According to DFT (r2SCAN), La3InO6 (Cmc21) has a mean Bader effective charge Q$_B$ of La of 2.14 e, a mean Bader effective charge Q$_B$ of In of 1.75 e and a mean Bader effective charge Q$_B$ of O of -1.36 e. At the DFT (r2SCAN) level, ScHfIr2 (P4/mmm) shows a cell volume per atom of 17 Å3/atom. According to DFT (r2SCAN), Mg$_5$Ga$_5$Al$_2$ (No. 12) has an ε$_2$ at 0.5 eV excluding the intraband (Drude) term of 150, an ε$_2$ at 0.75 eV excluding the intraband (Drude) term of 91, an ε$_2$ at 1 eV excluding the intraband (Drude) term of 57, an ε$_2$ at 1.25 eV excluding the intraband (Drude) term of 46, an ε$_2$ at 1.5 eV excluding the intraband (Drude) term of 40 and an ε$_2$ at 2 eV excluding the intraband (Drude) term of 31. According to DFT (r2SCAN), EuNi$_2$Si$_2$N (No. 139) has an electric field gradient V$_{zz}$ at Eu of 6.13 ×10²¹ V/m², an electric field gradient asymmetry η at the europium nucleus of 0.01, a modulus of the europium nuclear quadrupole coupling e²Qq/h of 134 MHz, a highest zero-field quadrupole resonance frequency of the Eu nuclei of 40.1 MHz, an electric field gradient V$_{zz}$ at Ni of -2.78 ×10²¹ V/m² and an electric field gradient asymmetry η at the nickel nucleus of 0.01. At the DFT (r2SCAN) level, YCo(CN)$_6$ (No. 194) shows a bulk modulus of 56 GPa. According to r2SCAN shifted to the HSE06 gap, Rb$_2$Nb(IO$_3$)$_6$ (No. 148) has a n(0) of 2.05, an ion-clamped dielectric constant of 4.19, a real part of the complex refractive index at 589 nm of 2.16, a long-wavelength birefringence of 0.107, a refractive-index anisotropy at 589 nm of 0.243 and an optical absorption edge at 1 μm⁻¹ (direct transitions only) of 1.61 eV. At the DFT (r2SCAN) level, YNiCuIn (No. 216) shows an ε$_2$ at 0.5 eV excluding the intraband (Drude) term of 83, an ε$_2$ at 0.75 eV excluding the intraband (Drude) term of 47, an ε$_2$ at 1 eV excluding the intraband (Drude) term of 30, an ε$_2$ at 1.25 eV excluding the intraband (Drude) term of 20, an ε$_2$ at 1.5 eV excluding the intraband (Drude) term of 20 and an ε$_2$ at 2 eV excluding the intraband (Drude) term of 12. At the DFT (r2SCAN) level, La12Ni6Al (Im-3) shows a La 5d contribution to N(E$_F$) in states per eV per La atom of 0.99, a La 4f contribution to N(E$_F$) in states per eV per La atom of 0.10, a Ni 3d contribution to N(E$_F$) in states per eV per Ni atom of 0.25 and an Al 3p contribution to N(E$_F$) in states per eV per Al atom of 0.38. According to DFT (r2SCAN), YTi$_2$Si$_2$ (No. 139) has a mean Bader effective charge Q$_B$ of Y of 1.67 e, a mean Bader effective charge Q$_B$ of Ti of 0.96 e and a mean Bader effective charge Q$_B$ of Si of -1.80 e. At the DFT (r2SCAN) level, TaMoCo$_4$ (No. 164) shows a modulus of the molybdenum nuclear quadrupole coupling e²Qq/h of 0.443 MHz and a highest zero-field quadrupole resonance frequency of the Mo nuclei of 0.133 MHz. According to DFT (r2SCAN), RhPtSb2 (P-3m1) has an ε$_2$ at 3 eV excluding the intraband (Drude) term of 8.5 and an ε$_2$ at 5 eV excluding the intraband (Drude) term of 10. According to DFT (r2SCAN), Ca$_3$RhZn$_3$ (No. 12) has a Ca 3d contribution to N(E$_F$) in states per eV per Ca atom of 0.59, a Rh 4d contribution to N(E$_F$) in states per eV per Rh atom of 0.43 and a Zn 3d contribution to N(E$_F$) in states per eV per Zn atom of 0.008.